Computed values

Task: estimate the HSE06 result for Mg3Nb2O8 [C2/c].
Answer: computed direct band gap 5.57 eV and computed band-gap energy (incl. SOC) 5.42 eV

Q: What does r2SCAN give for the (112) surface of SrZnIn3 [I4mm] (remark: on the Zn side of (112), N next to Sr, H to In, Sr and Zn)?
A: The r2SCAN E_act for NH3_ads dissociation is 1.69 eV, the activation barrier Ea for dissociative adsorption of NH3(g) calculated with the r2SCAN functional is 0.90 eV and the energy of the NH3 dissociation transition state with the r2SCAN functional is 0.904 eV.

Q: What does r2SCAN+rVV10 give for a (211)-oriented inverse perovskite La3InN surface?
A: The E_vac − EF is 2.6 eV.

Q: What does r2SCAN+rVV10 give for the strontium tin sulfide SrSnS3 [#62]?
A: The ΔEf is -1.3 eV/atom.